When Ag$_2$HgGeSe$_3$Te in Cm (under 2 GPa) is calculated with r²SCAN, the distance from silver to the furthest atom in its first coordination sphere is 2.800 Å and the ΔV/V is -4.953 %.
When AgCu$_2$AuSn$_2$ in I4mm (+5.4% [110]/[001] shear strain) is calculated with r²SCAN (remark: doubtful: two programs disagree under PBEsol), the distance from silver to the furthest atom in its first coordination sphere is 3.327 Å.
We ran r²SCAN on Ag$_3$Sb in Pmmn (+0.75% biaxial strain parallel to (010)) and found that its distance from silver to the furthest atom in its first coordination sphere is 3.158 Å and its lattice strain perpendicular to the (010) planes is -0.828 %.
We ran HSE06 on Ag$_2$O$_3$ in Fdd2 ([001] axis strained uniaxially by +1.5%) and found that its distance from silver to the furthest atom in its first coordination sphere is 2.043 Å and its mean transverse strain ε$_{trans}$ is -0.390 %.
We ran r²SCAN on Ag$_2$HgGeSSe$_3$ in Cm (+0.5% biaxial strain parallel to (001)) and found that its distance from silver to the furthest atom in its first coordination sphere is 2.678 Å and its lattice strain perpendicular to the (001) planes is -0.689 %.
We ran r²SCAN on Au$_6$LiAg in Cmmm ([010] axis strained uniaxially by +1.5%) and found that its distance from silver to the furthest atom in its first coordination sphere is 2.918 Å and its mean transverse strain ε$_{trans}$ is -0.653 %.
When CaAg$_3$Ga$_2$ in Cmmm is calculated with r²SCAN, the distance from silver to the furthest atom in its first coordination sphere is 3.448 Å.
We ran HSE06+D3 on AgBS$_2$ in C2/c (-1% biaxial strain parallel to (001)) and found that its distance from silver to the furthest atom in its first coordination sphere is 2.409 Å and its lattice strain perpendicular to the (001) planes is 0.903 %.
We ran r²SCAN on orthorhombic AgCNS in Pnnm (-1% biaxial strain in the (001) plane) and found that its distance from silver to the furthest atom in its first coordination sphere is 2.188 Å and its lattice strain perpendicular to the (001) planes is 1.596 %.
We ran r²SCAN on Ag$_2$CdGeTe$_2$Se$_2$ in C2 (-0.75% biaxial strain parallel to (100)) and found that its distance from silver to the furthest atom in its first coordination sphere is 2.782 Å and its lattice strain perpendicular to the (100) planes is 1.036 %.
When Ag2CdSiSe3Te in Cm (-3% biaxial strain in the (100) plane) is calculated with HSE06, the distance from silver to the furthest atom in its first coordination sphere is 2.806 Å and the lattice strain perpendicular to the (100) planes is 2.770 %.
When AuAg$_2$ in C2/m (-2.25% biaxial strain parallel to (001)) is calculated with r²SCAN, the distance from silver to the furthest atom in its first coordination sphere is 2.961 Å and the lattice strain perpendicular to the (001) planes is 2.792 %.
We ran r²SCAN on CaAg$_4$P$_2$ in Cmmm (under 10 GPa) and found that its distance from silver to the furthest atom in its first coordination sphere is 2.859 Å and its ΔV/V is -8.809 %.
We ran r²SCAN on NiAg$_5$ in Cmmm (-0.75% biaxial strain parallel to (001)) and found that its distance from silver to the furthest atom in its first coordination sphere is 2.907 Å and its lattice strain perpendicular to the (001) planes is 1.122 %.